According to derived from a search for surface states (r²SCAN), MgZnO2 [P3m1] (remark: may differ on a face or cut of like energy) has a fraction of the bulk semilocal band gap retained at the surface of 89 %.
According to derived from a search for surface states (r²SCAN+rVV10), PbHfS3 [#62] has a fraction of the bulk semilocal band gap retained at the surface of 100 %.
At the derived from a search for surface states (r²SCAN) level, Ga2GeS [#122] shows a fraction of the bulk semilocal band gap retained at the surface of 96 %.
According to derived from a search for surface states (r²SCAN), In2O3 [Pnma] (remark: the crystal distorts in a learned potential) has a fraction of the bulk semilocal band gap retained at the surface of 100 %.